* CmVO4 (I41/amd): Boltzmann equation in r²SCAN+U κ_C/(κ_P + κ_C) at T = 600 K (r2SCAN+U phonon BTE) 9.76 %, mean fractional linewidth ⟨Γ/ω⟩ at T = 600 K from the r2SCAN+U phonon Boltzmann equation 4.49 %
* YCrGeO₅ (Pbam, #55): Boltzmann equation in r²SCAN+U κ_C/(κ_P + κ_C) at T = 600 K (r2SCAN+U phonon BTE) 21.00 %, mean fractional linewidth ⟨Γ/ω⟩ at T = 600 K from the r2SCAN+U phonon Boltzmann equation 3.60 %